Simulation summary

Tetrakis(dimethylamido)hafnium adsorbed on a full inhibitor layer of aniline (bound by aniline + OH* → C6H6N* + H2O; 4.3 per nm²), less one molecule per cell, on amorphous InGaZnO4 surface with an OH density of 6.9 nm⁻² (1.16 nm² supercell, gas pressure 10 Pa) was studied in transition-state theory on HSE06-D3(BJ)//r²SCAN+rVV10 (remark: not checked against measurements; one patch of a glass that a learned potential made; the slab has a lower form; with estimated vibrations), where its log10 of the equilibrium fractional coverage by the intact molecule at 250 °C, ignoring reactions equals -6.7.

The etch step (*O)3Si(OH) + H2O(g) + H2O(g) → (*O)2Si(OH)2 + *OH + H2O(g) (H2O breaking the Si-O back bond, with a second H2O as the proton's relay) on α-cristobalite SiO2(101) with a single-silanol density of 4.9 × 10^14 cm⁻² (lateral cell area of 1.63 nm²) was studied in transition-state theory on rev-vdW-DF2//r²SCAN+rVV10 (remark: r2SCAN+rVV10 missed its lab check on barriers; a higher saddle may lie on the way; the products lie above the transition state), where its log10 of the first-order rate constant in s⁻¹ for reaction of the adsorbed reactant at 25 °C equals -14.3, its log10 of the first-order rate constant in s⁻¹ for reaction of the adsorbed reactant at 250 °C equals -3.0 and its log10 of the first-order rate constant in s⁻¹ for reaction of the adsorbed reactant at 600 °C equals 3.1.